We ran rev-vdW-DF2//r2SCAN+rVV10 on the reaction In(THF)* + 3 F* → In vacancy + InF3(THF)(g) at a top In atom (originally bonded to 3 O and 3 F) on F-covered bixbyite In2O3(111) with 3.4 F atoms per nm² (1.78 nm^2 surface supercell) (remark: not checked against measurements; a state may be metastable) and found that its etch product desorption energy is 4.81 eV.

When hafnium diffusion in bulk face-centered cubic rhodium is calculated with r²SCAN (remark: this method missed its lab check), the excess energy of Hf on a substitutional site over the most favorable Hf configuration there is 0.00 eV and the excess energy of the Hf_Rh–V_Rh defect complex over the most favorable Hf state there is 1.67 eV.

We ran HSE on a N-on-O substitution next to F in an interstitial position in monoclinic zirconia (space group P2_1/c) (charge -1, spin 1/2, on the O site with 3 Zr at a mean 2.09 Å, about C1 symmetry, nucleus: F with 1 N at 2.16 Å, 3 Zr at 2.23 to 2.54 Å and 3 O at 2.36 to 2.47 Å, part of the defect, 2.16 Å from the atom with the most spin) (remark: this charge is never the stable one; in a test radical the isotropic part was over 25% off the all-electron value) and found that its ¹⁹F isotropic hyperfine interaction A_iso is 525 MHz and its ¹⁹F axial hyperfine parameter (A∥ − a_iso)/2 is 145 MHz.

When a F-on-O substitution next to a Ta-on-Hf substitution in ordered Hf0.5Zr0.5O2 (space group Pc) (polar orthorhombic phase, Hf and Zr in alternate (001) planes, charge -1, spin 1/2, on the O site with 2 Hf and 2 Zr at a mean 2.19 Å, about C1 symmetry, nucleus: Hf with 7 O at 2.09 to 2.29 Å, 3.32 Å from the atom with the most spin) is calculated with HSE (remark: this charge is never the stable one), the site spin magnetisation (Voronoi-cell integration) is 0.039 electrons, the atomic p spin population ρ_p (PAW sphere) is 0.001 electrons and the integrated d spin density inside the atomic PAW sphere is 0.027 electrons.

When an ordered monolayer of the thiol C11H24OS (R-SH → RS* + H*, R = 11-hydroxyundecyl, H* on a surface anion) on clean GaN(10-10) surface is calculated with rev-vdW-DF2 (remark: not checked against measurements; a small difference, which magnifies errors), the ΔE per added molecule (2.43 → 3.04 molecules/nm², ΔE < 0 favorable) is -3.9 eV and the ΔE per added molecule (3.04 → 4.06 molecules/nm², ΔE < 0 favorable) is -3.8 eV.

When an Y-on-La substitution next to H in an interstitial position in hexagonal lanthanum oxide (charge 0, spin 1/2, about Cs symmetry, nucleus: La with 7 O at 2.36 to 2.76 Å, 4.81 Å from the atom with the most spin, mean of 2 alike) is calculated with PBEsol on HSE06 geometries (remark: this charge is never the stable one; the isotropic part lacks core polarization), the ¹³⁹La Fermi contact hyperfine coupling is 27.5 MHz and the anisotropic ¹³⁹La hyperfine coupling constant b (A∥ = a + 2b) is 4.99 MHz.

When antipolar orthorhombic Pbca Hf0.5Zr0.5O2 with cation fractions of 6.25% yttrium and 3.12% tungsten (zero stress, one Zr15Hf14Y2WO64 special quasirandom structure (SQS)) is calculated with HSE06 on r2SCAN+rVV10 geometries (remark: not checked against measurements), the highest occupied level relative to that of the polar Pca2_1 phase, aligned at the anions is -0.13 eV and the E_CBM − E_CBM(polar Pca21 phase), aligned at the anions is -0.08 eV.

We ran r²SCAN on an O atom (bonded to 4 Zn; 3.27 Å from the defect) at interstitial H (charge +1; as a hydroxyl; nearest metals Zn at 2.5 Å, Ga at 2.5 Å, Zn at 2.5 Å, Zn at 2.6 Å and Zn at 2.7 Å) in amorphous oxide of Ga and Zn in the atomic ratio 1:5 (remark: not checked against measurements; a learned potential made the glass; without the cell's charged background, about 0.2 eV higher per unit of positive charge; with the core hole its sign may differ) and found that its initial-state O 1s core-level shift (CLS) from the mean O binding energy in the defect-free film is 0.27 eV and its initial-state O 1s core-level shift (CLS) from the same atom's binding energy in the pristine structure is 0.08 eV.

We ran r2SCAN with HSE06 band edges on a Cr-on-Al substitution in ordered In0.25Al0.75As (space group P-43m) (ordered phase of the alloy) (remark: this method missed its lab check) and found that its most positive thermodynamically stable charge state is 1 e.

When a Hf-on-Si substitution next to a Mg-on-Si substitution in alpha-quartz silica (charge -1, spin 1/2, about C1 symmetry, nucleus: Mg with 4 O at 1.83 to 2.03 Å, part of the defect, 2.03 Å from the atom with the most spin) is calculated with PBEsol on HSE06 geometries (remark: HSE06, which gave the structure, may spread the hole too far), the magnesium-25 quadrupole coupling constant eQV_zz/h is -20.4 MHz and the site spin magnetisation (Voronoi-cell integration) is -0.005 electrons.

We ran LAK on r2SCAN geometries on a Ga atom (bonded to 5 O; 3.84 Å from the defect) at an O vacancy (charge 0; the missing O was bonded to 3 Ga; nearest metals Ga at 1.6 Å, Ga at 2.0 Å, Ga at 2.1 Å, In at 3.3 Å and Ga at 3.4 Å) in amorphous oxide of In and Ga in the atomic ratio 1:2 (remark: such values missed their lab check; a learned potential made the glass; includes a lasting rearrangement of the glass) and found that its NQCC C_Q for Ga-71 is -9.1 MHz.

When an ordered monolayer of the carboxylic acid C8H8O2 (R-COOH → RCOO* + H*, R = benzyl, H* on a surface anion) on bare m-HfO2(001) surface (surface density 2.53 molecules per nm², 2 in each cell) is calculated with optB88-vdW on rev-vdW-DF2 geometries (remark: this kind of calculation missed its lab check; such changes were mostly too negative; the surface may rebuild to a lower form; includes a rearrangement of the surface), the work function shift ΔΦ on coating (vacuum-level step, excluding band bending) is -1.52 eV.

We ran r²SCAN on a substitutional Re dopant in germanium (most stable configuration of each charge state) and found that its diagonal component of the isotropic elastic dipole tensor, P_11 = P_22 = P_33 (charge state -1, E_F at VBM, positive for lattice expansion) is -0.1 eV.

When *CH3CH(CH3)OH → *CH3CH(CH2)OH + *H on PF3*-precovered Mo(110), 3.6 PF3* nm⁻² (cell cross-section 1.12 nm^2) is calculated with harmonic transition-state theory on optB88-vdW//rev-vdW-DF2 (remark: the same calculation in rev-vdW-DF2 missed its lab check on clean surfaces' barriers; may be too fast, as any rise to the separated fragments isn't counted), the log10 k_fwd (s⁻¹) at 200 °C is 6.1, the log10 k_fwd (s⁻¹) at 300 °C is 7.2 and the log10 k_fwd (s⁻¹) at 400 °C is 8.0.

When the ligand transfer F* + SiCl4 → Cl* + SiFCl3, which hands Cl to a top Ga atom (originally bonded to 5 F; already with 2 Cl in place of as many F) on GaF3(01-12) surface at its five-coordinated site (2.01 nm^2 surface supercell) is calculated with RPBE//r2SCAN+rVV10 (remark: not checked against measurements; other bonds change too; the ligand ends on another atom), the overall reaction energy, separated reactants to separated products is -0.70 eV and the desorption energy of the volatile product is -0.91 eV.

We ran ωB97X-D3(BJ) on the saddle point for the gas-phase Ir(CH3)F5 + Al(CH3)3 → Ir(CH3)2F4 + Al(CH3)2F ligand-exchange reaction (quartet path, step 2 of 2) and found that its imaginary frequency ν‡ (absolute value) is 97 cm^-1, its additional inter-reactant F–Al bond distance is 1.90 Å, its Mayer bond order (MBO) of the additional F–Al bond linking the reactants is 0.45, its net charge of the first reactant fragment from Hirshfeld population analysis is -0.12 e and its total spin population on the atoms of the first reactant is 2.14.